First-principles data

Task: estimate the harmonic transition-state theory on rev-vdW-DF2 result for MoBr$_{4}$* → MoBr$_{3}$* + Br* on Mo(110) already carrying 10.7 × 10¹⁴ O adatoms/cm² (supercell area of 1.12 nm²) (remark: this method missed its lab check on clean surfaces' barriers; a bond is so stretched that an adsorbate may be little more than its pieces; the layer rearranges into a higher form than its reference, and a lower one may exist; it may split as it lands; the layer has a lower arrangement that the search missed; may be too fast, as any rise to the separated fragments isn't counted).
Answer: log10 of the forward rate constant in s⁻¹ at 200 °C 12.0, log10 of the forward rate constant in s⁻¹ at 300 °C 12.1 and log10 of the forward rate constant in s⁻¹ at 400 °C 12.2